## As1 Na1 Te2 Zr2 [#166]
r²SCAN+SOC results
density of states within about 0.2 eV of the Fermi level: 0.294 states/eV per atom

## Ni1 Pd2 Te6 [#162]
AM05 results
volume: 23.7 Å³ per atom

## Cu2 Ni1 Sc3 [#65], (010) facet, 6.7 Å thick film
HSE06 hybrid DFT results
calculated band gap: 0.00 eV

## Ga1 In1 S1 Se1 [#12], neutral O_i defect, 24-atom cell, μi = μi(pure element)
rVV10 results
defect formation energy: -1.23 eV

## C5 Ta1 Ti4 [#87], (001) facet, 4.3 Å thick film
r2SCAN meta-GGA results
mean distance to the nearest neighbour: 2.109 Å
distance between the film's outermost nuclei: 2.213 Å
shortest distance between two atoms: 2.064 Å

## N6 Nb2 Ti1 V3 [#1], neutral vanadium on the Nb site (site 1 of 2), 36-atom cell, μi = μi(pure element)
SevenNet-l3i5 (machine-learned potential) results
defect formation energy: 0.14 eV

## P1 Pd1 Sc1 [#62]
HISS results
calculated band gap: 0.00 eV

## Ge1 Hf1 Si1 Ta2 [#26]
r2SCAN meta-GGA results
volume: 16.6 Å³ per atom

## Ir2 Si1 [#225]
DFT (PBEsol) results
energy of formation: -0.46 eV per atom

## Sc6MnAs2 [P-62m]
DFT-LDA results
calculated band gap: 0.00 eV

## Ga4 Pt3 Y2 Zn1 [#115], neutral Zn_Y defect, 30-atom cell, μi = μi(pure element)
r²SCAN+SOC results
remark: doubtful: it includes the strain energy of another functional's geometry
defect formation energy: 3.69 eV

## Co3 Fe5 Ni1 Pt1 [#99], (110) facet, 3.8 Å thick film
DFT (PBEsol) results
net moment: 2.09 μB per atom

## At4 Au2 Zn1 [#121]
DFT (PBEsol) results
remark: doubtful
Poisson's ratio (Hill average): 0.333
transverse speed of sound in a polycrystal: 0.894 km/s
elastic Debye temperature: 90.25 K

## Cs2 F6 Na1 Tl1 [#225], neutral V_Cs defect, 40-atom cell, μi = μi(pure element)
r2SCAN meta-GGA results
defect formation energy: 7.32 eV

## Hg4 Se2 Te3 Zn1 [#8]
MACE-MPA-0 (machine-learned potential) results
bulk modulus: 37 GPa

## Ag2 In1, (001)-oriented slab, thickness ≈ 12 Å, indexed as {0001} in the underlying hexagonal cell
HSE06 hybrid DFT results
work function: 4.27 eV

## Co5 Ru3 Si8 [#146], Ir_Co defect (next to 7 Si), 1 of 10 replaced
r2SCAN meta-GGA results
spin polarisation near the Fermi level: -33.38 %
net spin moment of the cell: 6.049 μB
largest spin moment on one atom: 0.969 μB

## Ba1 Mn1 Se3 Zn1 [#63]
HSE06 hybrid DFT results
net spin moment of the cell: 30 μB
largest spin moment on one atom: 4.673 μB

## Co1 Si4 Ti1 [#166], Ge_Si defect (6-fold site), 1 of 16 replaced
r2SCAN meta-GGA results
density of states within about 0.4 eV of the Fermi level: 0.312 states/eV per atom

## Mn4VFeAl2 [P4/mmm]
PET-OMat-S (machine-learned potential) results
volume: 12.2 Å³ per atom

## MAX-phase Mo2GaC, Mg_Ga defect, 1 of 8 replaced
HSE06 hybrid DFT results
density of states within about 0.4 eV of the Fermi level: 0.408 states/eV per atom

## Ga1 O3 Sc1 [#146], neutral Ga_i defect, 40 atoms per supercell
r2SCAN meta-GGA results
largest shift of a host atom: 1.619 Å

## Al1 Ba2 Nb1 O6 [#225], Sn_Nb defect, 1 of 4 replaced
r²SCAN+D3(BJ)-ATM results
remark: doubtful
net spin moment of the cell: 0.000 μB
largest spin moment on one atom: 0.000 μB

## Ba6 S2 Se3 [#5]
r2SCAN meta-GGA results
volume: 38.5 Å³ per atom

## gray antimony (Sb)
HSE12s results
density of states within about 0.4 eV of the Fermi level: 0.106 states/eV per atom

## Ag1 Hg2 In1 Te4 [#121], I_Te defect, 1 of 16 replaced
r2SCAN meta-GGA results
remark: doubtful
substitution energy: 0.09 eV

## Ir3 Nb1 [#194], (0001) facet, 8.9 Å thick film
r2SCAN meta-GGA results
mean distance to the nearest neighbour: 2.673 Å
distance between the film's outermost nuclei: 6.567 Å
shortest distance between two atoms: 2.665 Å

## Ir7Zn [Fm-3m], neutral Ir vacancy (next to 12 Ir), 32-atom cell
r²SCAN+SOC results
density of states within about 0.4 eV of the Fermi level: 0.839 states/eV per atom

## GdFeO3-type BiMnO3
DFT (PBEsol) results
net moment: 0.80 μB per atom
measured: BiMnO3 (monoclinic perovskite, C2/c): saturation moment per atom 0.72 μB

## As1 Mn2 V1 [#225]
DFT (PBEsol) results
lowest optical phonon at the zone centre (negative if imaginary): 191.1 cm⁻¹

## Al3 Cu2 Sr1 [#63], neutral V_Cu defect, 24-atom cell, μi = μi(pure element)
HSE06 hybrid DFT results
remark: doubtful: it includes the strain energy of another functional's geometry
defect formation energy: 1.52 eV

## As2 Ni7 Ta1 [#139], (100) facet, 3.7 Å thick film
DFT (PBEsol) results
surface energy: 1.92 J/m²